Ge(100)-(2×1), with one OH and one H on each dimer, and every OH on the same side of the row, surface Ge atom (bonded to 2 Ge, and to 2 O of the adsorbate; 1.6 Å below the adsorbate-free surface's top heavy atom) beside reacted RuO4 (turned into HO4Ru (with H from the slab, on Ge)), coverage 0.78 per nm²
functional: r2SCAN+rVV10
remark: other products may be lower
germanium–germanium bond length: 2.45 Å
d_min(Ge_surf–O_ads): 1.77 Å
longest surface–adsorbate Ge–O bond: 1.87 Å